Simulation summary

According to PBE0-D3(BJ)//ωB97X-D3(BJ), the reactant complex of the gas-phase protolysis Ru(OH)Cl3 + H2O → Ru(OH)2Cl2 + HCl (singlet) (remark: not checked against measurements) has an enthalpy at 298 K relative to the separated reactants of -83.1 kJ/mol.

At the ωB97M-V//ωB97X-D3(BJ) level, the pre-reaction complex of the gas-phase ligand exchange InH2Cl + BH3 → InH3 + BH2Cl (singlet state) (remark: not checked against measurements) shows an enthalpy at 298 K relative to the separated reactants of -110.2 kJ/mol.

According to PBE0-D3(BJ)//ωB97X-D3(BJ), an intermediate of the gas-phase ligand exchange Ir(cod)Cp + AlH3 → IrH(cod) + AlH2Cp (singlet, with both the old and the new bonds; cod: 1,5-cyclooctadiene) (remark: not checked against measurements) has an enthalpy at 298 K relative to the separated reactants of -83.0 kJ/mol.

At the PW6B95-D3(BJ)//ωB97X-D3(BJ) level, the reactant complex of the gas-phase ligand exchange Cu(P(CH3)3)(acac) + Si2H6 → CuH(P(CH3)3) + CH3C(O)CHC(CH3)OSiH2SiH3 (singlet; acac: acetylacetonate) (remark: not checked against measurements) shows an enthalpy at 298 K relative to the separated reactants of -32.8 kJ/mol.

At the ωB97M-V//ωB97X-D3(BJ) level, the reactant complex of the gas-phase abstraction W((CH3)3CN)2(N(CH3)2)2 + H → W((CH3)3CN)2(CH3NCH2)(N(CH3)2) + H2 (doublet) (remark: not checked against measurements) shows an enthalpy at 298 K relative to the separated reactants of -42.2 kJ/mol.

At the PBE0-D3(BJ)//ωB97X-D3(BJ) level, the post-reaction complex of the ligand exchange Mo(CH3)3Cl2 + Al(CH3)3 → Mo(CH3)4Cl + Al(CH3)2Cl in the gas phase (total electron spin 1/2) (remark: not checked against measurements) shows an enthalpy at 298 K relative to the separated reactants of -94.5 kJ/mol.

At the ωB97M-V//ωB97X-D3(BJ) level, the reactant complex of the gas-phase protolysis NiCp2 + CH3C(O)OH → Ni(CH3C(O)O)Cp + CpH (triplet) (remark: not checked against measurements) shows an enthalpy at 298 K relative to the separated reactants of -18.3 kJ/mol.

At the PW6B95-D3(BJ)//ωB97X-D3(BJ) level, the reactant complex of the gas-phase protolysis Ru(OH)2Cl2 + H2O → Ru(OH)3Cl + HCl (singlet) (remark: not checked against measurements) shows an enthalpy at 298 K relative to the separated reactants of -87.5 kJ/mol.

At the PW6B95-D3(BJ)//ωB97X-D3(BJ) level, the reactant complex for gas-phase oxidative addition of HBr to CuCl to give CuHBrCl (singlet state) (remark: not checked against measurements) shows an enthalpy at 298 K relative to the separated reactants of -81.8 kJ/mol.

At the PW6B95-D3(BJ)//ωB97X-D3(BJ) level, the reactant complex of the gas-phase protolysis GaF3 + CH3CH(CH3)OH → Ga(CH3CH(CH3)O)F2 + HF (singlet) (remark: not checked against measurements) shows an enthalpy at 298 K relative to the separated reactants of -130.3 kJ/mol.

According to PBE0-D3(BJ)//ωB97X-D3(BJ), the post-reaction complex of the silylation HfI4 + SiH2Cl2 → Hf(SiHCl2)I3 + HI in the gas phase (singlet state) (remark: not checked against measurements) has an enthalpy at 298 K relative to the separated reactants of 141.6 kJ/mol.

According to r2SCAN-D4//ωB97X-D3(BJ), the reactant complex of the gas-phase oxidative addition NbHCp2 + N2H4 → NbH(NH2)2Cp2 (triplet) (remark: not checked against measurements) has an enthalpy at 298 K relative to the separated reactants of -18.5 kJ/mol.

At the ωB97M-V//ωB97X-D3(BJ) level, the reactant complex of the gas-phase abstraction Cu(Me-amd) + O → Cu(CH3NC(CH3)NCH2) + OH (triplet; Me-amd: N,N'-dimethylacetamidinate) (remark: not checked against measurements) shows an enthalpy at 298 K relative to the separated reactants of -248.4 kJ/mol.

At the ωB97M-V//ωB97X-D3(BJ) level, the reactant complex (RC) of the protolysis MoCl4F(g) + HF(g) → MoCl3F2(g) + HCl(g) (total electron spin 1/2) (remark: not checked against measurements) shows an enthalpy at 298 K relative to the separated reactants of -21.5 kJ/mol.

At the PBE0-D3(BJ)//ωB97X-D3(BJ) level, a reaction intermediate along the gas-phase insertion pathway from AlF3 and SiHCl to Al(SiHClF)F2 (singlet spin state, has both the bonds the reaction breaks and those it forms, lies off the path) (remark: not checked against measurements) shows an enthalpy at 298 K relative to the separated reactants of -110.9 kJ/mol.

At the ωB97M-V//ωB97X-D3(BJ) level, a gas-phase ligand-exchange intermediate (reactants MoO2Cl2 + BBr3, products MoO2BrCl + BBr2Cl) (on the singlet surface, new bonds made with the old ones still present) (remark: not checked against measurements) shows an enthalpy at 298 K relative to the separated reactants of 22.6 kJ/mol.